First-principles data

Within r2SCAN, the Pd₆Ge₂Bi (0001) surface [P-62m] (remark: on the Pd3Bi side of (0001), next to Pd) is found to have a kinetic barrier to dissociative adsorption of H₂ gas with the r2SCAN meta-GGA of 0.41 eV, a H₂ dissociation barrier relative to the adsorbed molecule at the r2SCAN level of 0.53 eV, a r2SCAN TS energy for H₂ dissociation relative to the gas-phase molecule and clean surface of 0.41 eV and a r2SCAN dissociative adsorption energy of H₂ (adjacent fragments) of 0.27 eV.

The (0001) surface of NaMg4Al [P-6m2] was studied in r2SCAN+rVV10, where its workfunction equals 2.81 eV.